Calculated properties

Formula; Case; Functional; Remark; Result
the aqueous equilibrium [TiF(H2O)5]³⁺ + F⁻ ⇌ [TiF2(H2O)4]²⁺ + H2O; -; PBE0-D3(BJ)/SMD//B3LYP-D4 with no outer waters; "the same calculation in ωB97M-V/SMD missed its lab check; the method's mean absolute error on like measurements is 8.8 log units"; log10 of the binding constant at 25 °C 35.5
F⁻ coordination to aqueous [RuF4(H2O)2]⁻ that releases H2O and forms [RuF5(H2O)]²⁻; -; ωB97M-V/C-PCM//B3LYP-D4 with no outer waters; the same calculation in ωB97M-V/SMD missed its lab check; log10 of the binding constant at 25 °C 7.0
the aqueous equilibrium [Zn(H2O)6]²⁺ + C6H5O⁻ ⇌ [Zn(C6H5O)(H2O)5]⁺ + H2O; ligand, in any protonation state: phenolate; ωB97M-V/SMD//B3LYP-D4 with no outer waters; "this method missed its lab check; the method's mean absolute error on like measurements is 8.1 log units"; "log10 of the binding constant at 25 °C 8.2; standard Gibbs energy of reaction at 25 °C -47.1 kJ/mol"
aqueous equilibrium [ZnF3(H2O)2]⁻ + F⁻ ⇌ [ZnF4]²⁻ + 2 H2O; -; ωB97M-V/SMD//B3LYP-D4 with 12 explicit outer waters plus a DLPNO-CCSD(T) correction found without them; "the same calculation in ωB97M-V/SMD missed its lab check; the method's mean absolute error on like measurements is 2.3 log units"; log10 of the binding constant at 25 °C -2.1
ligand exchange reaction [Al(H2O)6]³⁺ + CH3O3S⁻ → [Al(CH3O3S)(H2O)5]²⁺ + H2O in water; ligand, in any protonation state: methanesulfonate; DLPNO-CCSD(T)/CBS//B3LYP-D4 plus ωB97M-V/SMD solvation with no outer waters; "the same calculation in ωB97M-V/SMD missed its lab check; the method's mean absolute error on like measurements is 9.5 log units"; log10 of the binding constant at 25 °C 4.8
formation of the neutral complex [Pd(C2O4)(H2O)2] from [Pd(H2O)4]²⁺ and C2O4²⁻ with release of 2 H2O in aqueous solution; ligand, in any protonation state: oxalate; ωB97M-V/C-PCM//B3LYP-D4 with no outer waters; the same calculation in ωB97M-V/SMD missed its lab check; log10 of the binding constant at 25 °C 36.2
ligand exchange reaction [Au(H2O)4]³⁺ + NO3⁻ → [Au(NO3)(H2O)3]²⁺ + H2O in water; ligand, in any protonation state: nitrate; ωB97M-V/C-PCM//B3LYP-D4 with no outer waters; the same calculation in ωB97M-V/SMD missed its lab check; log10 of the binding constant at 25 °C 20.6
ligand exchange reaction [In(H2O)6]³⁺ + C2H3O2⁻ → [In(C2H3O2)(H2O)5]²⁺ + H2O in water; ligand, in any protonation state: acetate; ωB97M-V/SMD//B3LYP-D4 with 12 explicit outer waters; "this method missed its lab check; the method's mean absolute error on like measurements is 1.8 log units"; "log10 of the binding constant at 25 °C 5.1; standard Gibbs energy of reaction at 25 °C -29.1 kJ/mol"